Calculations on Tm2Te3 (Fddd) with r2SCAN+rVV10 yield a thulium 5d occupation number per atom of 1.9, a tellurium 5s occupation number per atom of 1.7, a barycentre of the filled part of the Te 5s band referenced to the valence band edge E_v of -10.65 eV, a tellurium 5p occupation number per atom of 4.6 and a barycentre of the filled part of the Te 5p band referenced to the valence band edge E_v of -2.20 eV. Calculations on YCuSn2 intermetallic (P4/nmm) with r2SCAN yield a Re ε_r at 633 nm wavelength of -7.7 and an imaginary dielectric function ε_2(633 nm) of 9.4. With r2SCAN, we obtain for Ga2 S2 Se1 (Imm2) a V_zz(S) of -10.5 ×10²¹ V/m², an EFG asymmetry parameter η at the S site of 0.01, a S quadrupolar coupling constant C_Q (absolute value) of 17.6 MHz and a maximum sulfur nuclear quadrupole resonance (NQR) frequency of 8.79 MHz. Calculations on IrCu5Zn6 (Cmmm) with r2SCAN yield a ρλ along the worst axis of 13.7 ×10⁻¹⁶ Ω m². Calculations on Y5Cu intermetallic (P4/mmm) with r2SCAN yield a slope of ln(magnetic moment) vs. ln(volume) of 0.27 and a bulk modulus (K) of 44.5 GPa. With r2SCAN, we obtain for the thallium palladium indium fluoride TlPdInF6 (C2) an effective mass of electrons at an angle of 2° to [101] of 7.9 m0, an effective mass of electrons in the [10−1] direction of 44 m0 and an effective electron mass in the b direction of 47 m0. Calculations on In2SnBi intermetallic (Pmmn) with r2SCAN+rVV10 yield a PDOS(E_F) of indium 5s orbitals per eV per atom of In of 0.094, a PDOS(E_F) of indium 5p orbitals per eV per atom of In of 0.26, a PDOS(E_F) of tin 5s orbitals per eV per atom of Sn of 0.062, a PDOS(E_F) of tin 5p orbitals per eV per atom of Sn of 0.40, a PDOS(E_F) of bismuth 6s orbitals per eV per atom of Bi of 0.040 and a PDOS(E_F) of bismuth 6p orbitals per eV per atom of Bi of 0.41. Calculations on Cr14MoO24 (P-1) with HSE06 yield a calculated E_g of 2.01 eV. Calculations on Na3P4 (R-3c) with r2SCAN yield a valence-band separation E_v1 − E_v2 of 0.03 eV. Calculations on Ag2 Cu1 S1 Se3 Sn1 (Cm) with r2SCAN+rVV10 yield a silver 4d occupation number per atom of 9.8, an E_F-referenced center of mass of the occupied Ag 4d partial DOS of -3.69 eV, a copper 3d occupation number per atom of 9.6, an E_F-referenced center of mass of the occupied Cu 3d partial DOS of -2.11 eV, a tin 5s occupation number per atom of 1.3 and an E_F-referenced center of mass of the occupied Sn 5s partial DOS of -8.32 eV. With r2SCAN, we obtain for Sc12Co6Ru intermetallic (Im-3) a magnetic moment per atom of 0.06 μB per atom. Calculations on Ba2Au4In3Bi (P-4m2) with r2SCAN yield a ρλ along the worst axis of 53.2 ×10⁻¹⁶ Ω m².